Calculated properties

KAg(NO3)F (space group P2_12_12_1) by DFT-r2SCAN -> calculated electronic band gap 2.75 eV
V2O5 (space group P4/n) by DFT-HSE06 -> calculated electronic band gap 2.42 eV; vs expt.: V2O5 (Pmmn): band gap = 2.34 eV
V3Te2Se (space group C2/m) by r2SCAN+rVV10 -> calculated electronic band gap 0.94 eV
BiPd2ZrS6 (space group P2/m) by r2SCAN+rVV10 -> calculated electronic band gap 0.00 eV
NaAl22As13Te14 (space group F-43m) by DFT-HSE06 -> calculated electronic band gap 1.86 eV
K10MgSc8GeS20 (space group P2/m) by r2SCANh -> calculated electronic band gap 1.47 eV
GeS2 (space group F222), start: r²SCAN by GW (G0W0 from r2SCAN) -> calculated electronic band gap 5.05 eV; vs expt.: GeS2 (phase not stated): band gap = 3.4 eV
LaVS4 (space group P-1) by r2SCAN+rVV10 -> calculated electronic band gap 0.43 eV
SiTe2 (space group P-3m1) by DFT-HSE06 -> calculated electronic band gap 0.00 eV
SnMoO4 (space group C2) by DFT-HSE06 -> calculated electronic band gap 3.44 eV
Gd3YHf3O11 (space group P1) by DFT-HSE06 -> calculated electronic band gap 1.38 eV
AgAuCF6 (space group P1) by r2SCAN+rVV10 -> calculated electronic band gap 2.37 eV